First-principles data

amorphous HfO2 surface with OH at an areal density of 6.7 nm⁻², S atom (bonded to 2 O, and to O of the surface) of intact adsorbed SO2, adsorbed at an areal density of 0.84/nm² by HSE06 ΔSCF on r2SCAN+rVV10 geometries (remark: its lab check passed, but had no case like this; one small patch, and a learned potential made the glass) => S 2p3/2 binding energy (referenced to the vacuum level of the adsorbate-free surface, calibrated to one measured line) 171.44 eV
bare InP(110), S atom (in F3S, which has no bond to the surface; bonded to 3 F) of reacted SF6 (split into F3S (with no bond to the surface), 2 × F (on In) and F (on P)), coverage 0.68 per nm² by r2SCAN ΔSCF on r2SCAN+rVV10 geometries (remark: its lab check passed, but had no case like this; other products may be lower; less sure, as electrons probably drifted into a level that the hole pulls down; a charge-transfer final state, so the main line may lie higher; functionals disagree widely) => S 2p3/2 binding energy (referenced to the vacuum level of the adsorbate-free surface, calibrated to one measured line) 174.57 eV
bare (10-10) facet of hexagonal wurtzite ZnO, S atom (in SH; bonded to H, and to 2 Zn of the surface) of reacted H2S (split into SH (on Zn) and H (on O)), adsorbed at an areal density of 0.75/nm² by r2SCAN ΔSCF on r2SCAN+rVV10 geometries (remark: its lab check passed, but had no case like this; other products may be lower) => S 2p3/2 binding energy (referenced to the vacuum level of the adsorbate-free surface, calibrated to one measured line) 167.65 eV
cubic (zinc-blende) ZnS(110) with a 1:1 H2S:top-layer Zn ratio, one third of the H2S split to SH + H, surface S atom (bonded to H and Zn; accepting an H bond from N, donating an H bond to S; 0.3 Å above the adsorbate-free surface's top heavy atom) beside reacted HNMe2 (turned into C2H8N (with H from the slab, with no bond to the surface)), adsorbed at an areal density of 0.82/nm² by r2SCAN ΔSCF on r2SCAN+rVV10 geometries (remark: its lab check passed, but had no case like this; the surface is metastable, as it has a lower form; other products may be lower) => S 2p3/2 binding energy (referenced to the vacuum level of the adsorbate-free surface, calibrated to one measured line) 166.60 eV, XPS chemical shift of S 2p3/2 from the substrate component 0.23 eV, S 2p3/2 CLS in the initial-state approximation, relative to the substrate peak -0.58 eV, core-hole screening contribution to the S 2p3/2 BE shift relative to the substrate signal 0.81 eV
clean GaN(10-10), S atom (in F3S; bonded to 3 F, and to N of the surface) of reacted SF6 (split into F3S (on N), F (on N) and 2 × F (on Ga)), adsorbed at an areal density of 1.01/nm² by PBEsol ΔSCF on r2SCAN+rVV10 geometries (remark: its lab check passed, but had no case like this; other products may be lower; less sure, as electrons probably drifted into a level that the hole pulls down) => S 2p3/2 binding energy (referenced to the vacuum level of the adsorbate-free surface, calibrated to one measured line) 172.77 eV
bare Co(0001), S atom (bonded to 3 O and C) of intact adsorbed MeSO3H, coverage 1.19 per nm² by RPBE ΔSCF on r2SCAN+rVV10 geometries (remark: its lab check passed, but had no case like this; at best metastable, as a reacted form is lower) => S 2p3/2 binding energy (referenced to the Fermi level, calibrated to one measured line) 168.29 eV
TiN(111) slab capped by a complete layer of NH in place of the next N plane, S atom (in CH3O3S, which has no bond to the surface; bonded to 3 O and C) of reacted MeSO3H (split into CH3O3S (with no bond to the surface) and H (on N)), adsorbed at an areal density of 1.08/nm² by PBEsol ΔSCF on r2SCAN+rVV10 geometries (remark: its lab check passed, but had no case like this; an idealized termination; other products may be lower; the hole is probably overscreened in this small cell) => S 2p3/2 binding energy (referenced to the Fermi level, calibrated to one measured line) 167.62 eV
hydroxylated anatase TiO2(001), with 4.7 terminal OH per nm², S atom (in SH; bonded to H, and to Ti of the surface; accepting an H bond from O) of the adsorbed product of the step OH* + H2S → SH* + H2O, coverage 0.78 per nm² by PBEsol ΔSCF on r2SCAN+rVV10 geometries (remark: its lab check passed, but had no case like this; the real surface's full reconstruction is left out; the product may have lower forms) => S 2p3/2 binding energy (referenced to the vacuum level of the adsorbate-free surface, calibrated to one measured line) 167.45 eV
uncovered (100) face of Si0.5Ge0.5, reconstructed into asymmetric dimers with primitive (2×2) periodicity, S atom (bonded to 2 H, and to Si of the surface) of intact adsorbed H2S, adsorbed at an areal density of 0.82/nm² by PBEsol ΔSCF on r2SCAN+rVV10 geometries (remark: its lab check passed, but had no case like this; one random arrangement of the alloy; at best metastable, as a reacted form is lower) => S 2p3/2 binding energy (referenced to the vacuum level of the adsorbate-free surface, calibrated to one measured line) 169.14 eV
clean C54-TiSi2(001) slab, S atom (bonded to C, and to Si and Ti of the surface) of intact adsorbed COS, adsorbed at an areal density of 0.64/nm² by RPBE ΔSCF on r2SCAN+rVV10 geometries (remark: its lab check passed, but had no case like this; the thin slab distorts; the surface is metastable, as it has a lower form; partly dissociated, with a bond stretched by over 18%) => S 2p3/2 binding energy (referenced to the Fermi level, calibrated to one measured line) 162.24 eV